Simulation summary

Q: What does harmonic transition-state theory on RPBE//rev-vdW-DF2 give for the Mo(CH2CHCH2)4 + O → Mo(CH2CHCH2)3 + CH2CH(CH2)O reaction with all species adsorbed on Mo(110) (remark: only an estimate, as no saddle converged)?
A: The base-10 logarithm of the per-site forward rate constant in s⁻¹ at 200 °C and unit coverages is -15.5, the base-10 logarithm of the per-site forward rate constant in s⁻¹ at 300 °C and unit coverages is -10.8, the base-10 logarithm of the per-site forward rate constant in s⁻¹ at 400 °C and unit coverages is -7.5 and the log10(k_rev/s⁻¹) at 300 °C, per site at unit coverages is -23.9.